Calculations on Sb2AsS2 (C2/m, monoclinic) (+4.5% (100) biaxial strain) with DFT (LDA) yield an energy relative to the unstrained cell of 23.80 meV/atom and a mean in-plane stress, positive in tension of 3.585 GPa. With DFT-r2SCAN, we obtain for hafnium(IV) silicate (Cmmm, orthorhombic) (-2.4% (010) biaxial strain) (remark: doubtful: two programs disagree under PBEsol) an energy relative to the unstrained cell of 32.59 meV/atom. Calculations on thallous telluride (P-3m1, trigonal) (+4.5% (0001) biaxial strain) with DFT-r2SCAN (remark: doubtful: two programs disagree under PBEsol) yield an energy relative to the unstrained cell of 12.58 meV/atom. With SevenNet-l3i5 (machine-learned potential), we obtain for AlIn2GaP3Sb (Pm, monoclinic) (-0.8% (001) biaxial strain) an energy relative to the unstrained cell of 1.312 meV/atom and a mean in-plane stress, positive in tension of -1.038 GPa. Calculations on Li2HgGeS2Se2 (Fmm2, orthorhombic) (+2% (001) biaxial strain) with DFT-PBEsol yield an energy relative to the unstrained cell of 2.995 meV/atom and a mean in-plane stress, positive in tension of 1.041 GPa. Calculations on tantalum monoarsenide (I41md, tetragonal) ([110]–[001] shear strain: +3.6%) with DFT-PBEsol yield an energy relative to the unstrained cell of 5.994 meV/atom and a shear stress of 3.257 GPa. Calculations on scandium sesquioxide (Pbca, orthorhombic) ((100)-plane biaxial strain: +3.6%, cell clamped out of plane) with PET-OMAD-S (machine-learned potential) yield an energy relative to the unstrained cell of 33.70 meV/atom and a mean in-plane stress, positive in tension of 12.15 GPa. With MEAM (force field), we obtain for FeCo2Ni2 (R3m, rhombohedral) (-1.5% (0001) biaxial strain) an energy relative to the unstrained cell of 5.993 meV/atom and a mean in-plane stress, positive in tension of -5.933 GPa. Calculations on Bi4Te4SeS (P2/m, monoclinic) (-1.5% strain applied along the [010] axis) with rev-vdW-DF2 yield an energy relative to the unstrained cell of 1.288 meV/atom and a uniaxial stress, positive in tension of -0.840 GPa. Calculations on Ga2AlB2As5 (Cm) (-1% biaxial strain in the (010) plane) with MACE-MPA-0 (machine-learned potential) yield an energy relative to the unstrained cell of 1.859 meV/atom and a mean in-plane stress, positive in tension of -1.554 GPa. With DFT-PBEsol, we obtain for PbCdSTe (R3m) (+3% biaxial strain in the (0001) plane) an energy relative to the unstrained cell of 11.64 meV/atom and a mean in-plane stress, positive in tension of 2.339 GPa. Calculations on Co2Pt4AuCu (P4mm, tetragonal) (-1.5% (110) biaxial strain) with EAM (force field) yield an energy relative to the unstrained cell of 3.769 meV/atom and a mean in-plane stress, positive in tension of -3.010 GPa.